Calculated properties

1. MoTe2 [R-3m], temperature: 600, bands: hse06, carriers: electrons, doping: 19: phonons at Γ and the response to a field (r²SCAN+rVV10) static permittivity entered in the AMSET transport calculation 16.3, ħω_po 32 meV
2. Na5SrNbP4 [Cmc21], temperature: 900, bands: hse06, carriers: holes, doping: 19: phonons at Γ and the response to a field (r²SCAN) static permittivity entered in the AMSET transport calculation 10.5, ħω_po 30 meV
3. LiHg2InTe4 [I-4], temperature: 600, bands: hse06, carriers: holes, doping: 19: phonons at Γ and the response to a field (r²SCAN) static permittivity entered in the AMSET transport calculation 15.4, ħω_po 12 meV
4. Bi2GaAsTe6 [R3], temperature: 900, bands: hse06, carriers: holes, doping: 19: phonons at Γ and the response to a field (r²SCAN+rVV10) static permittivity entered in the AMSET transport calculation 28.5, ħω_po 14 meV
5. As2Te3 [P21/c], temperature: 300, bands: hse06, carriers: holes, doping: 19: phonons at Γ and the response to a field (r²SCAN+rVV10) static permittivity entered in the AMSET transport calculation 18.1, ħω_po 12 meV
6. Ba2CdAsP [Cmc21]: phonons at Γ and the response to a field (r²SCAN+rVV10) static permittivity entered in the AMSET transport calculation 17.0, ħω_po 24 meV
7. ordered GeTe0.75S0.25 [R-3m], temperature: 600, bands: hse06, carriers: holes, doping: 19: phonons at Γ and the response to a field (r²SCAN+rVV10) static permittivity entered in the AMSET transport calculation 29.0, ħω_po 22 meV
8. ordered Sn0.5Ge0.5Te [P63mc]: phonons at Γ and the response to a field (r²SCAN) static permittivity entered in the AMSET transport calculation 24.3, ħω_po 20 meV
9. CsNaSn2Sb2 [P3m1], temperature: 600, bands: hse06, carriers: electrons, doping: 19: phonons at Γ and the response to a field (r²SCAN+rVV10) static permittivity entered in the AMSET transport calculation 14.2, ħω_po 14 meV
10. BiInSi2Te6 [R3], temperature: 900, bands: hse06, carriers: electrons, doping: 19: phonons at Γ and the response to a field (r²SCAN+rVV10) static permittivity entered in the AMSET transport calculation 21.1, ħω_po 15 meV
11. NaCl-type MgTe, temperature: 600, bands: hse06, carriers: electrons, doping: 19: phonons at Γ and the response to a field (r²SCAN+rVV10) static permittivity entered in the AMSET transport calculation 21.6, ħω_po 32 meV
12. Sr2CuBi [Fm-3m], temperature: 300, bands: hse06, carriers: electrons, doping: 19: phonons at Γ and the response to a field (r²SCAN+rVV10) static permittivity entered in the AMSET transport calculation 43.5, ħω_po 15 meV
13. TiFeIrAl [F-43m], temperature: 300, bands: hse06, carriers: electrons, doping: 19: phonons at Γ and the response to a field (r²SCAN) static permittivity entered in the AMSET transport calculation 44.7, ħω_po 44 meV
14. La3AlTe6 [Cmc21], temperature: 900, bands: hse06, carriers: holes, doping: 19: phonons at Γ and the response to a field (r²SCAN) static permittivity entered in the AMSET transport calculation 13.9, ħω_po 20 meV
15. Sn2GeTe3 [P3m1], temperature: 600, bands: hse06, carriers: electrons, doping: 19: phonons at Γ and the response to a field (r²SCAN+rVV10) static permittivity entered in the AMSET transport calculation 213.1, ħω_po 16 meV
16. CaLuCuZn3As4 [P3m1], temperature: 900, bands: hse06, carriers: electrons, doping: 19: phonons at Γ and the response to a field (r²SCAN) static permittivity entered in the AMSET transport calculation 22.6, ħω_po 26 meV